We ran PET-OMat-S (machine-learned potential) on Ta2ZrTiSi2 (C2/m) and found that its mean atomic volume is 17 Å³/atom.
When Rb2NaCaF6 (Fm-3m) is calculated with hybrid DFT (HSE06), the softest optical mode frequency at q = 0 (negative if unstable) is -37.75 cm⁻¹.
We ran MS2 on MgCd5S3Se3 (P3m1) (remark: doubtful: it includes the strain energy of another functional's geometry) and found that its enthalpy of formation is -0.7 eV/atom.
We ran DFT (LDA) on AlNb2MoW2 (C2/m) and found that its D(E) averaged from about 0.4 eV below to about 0.4 eV above E_F is 0.763 states/eV per atom.